Within r2SCAN+rVV10, the removal of one surface atom as InBr2(g) on initially unpassivated InP(110) with bromine adsorbed to an areal density of 12.2 atoms/nm² (1.47 nm² surface cell) (remark: not checked against measurements; a rebuilt layer, which a real surface needn't reach; an upper bound) is found to have an E$_{removal}$ (easiest site found, any ligands from the surface) of 3.09 eV.
Within rev-vdW-DF2, SiCl4 adsorbed on Ni-terminated δ-Ni2Si(100) (axes b < a < c) precovered with 22.9 Ni per nm² (surface cell area 1.05 nm²) is found to have a net QTAIM charge on the adsorbate of -0.03 e, a Δφ on adsorption of -0.69 eV and a highest unscaled harmonic adsorbate frequency ω$_{max}$ of 600 cm-1.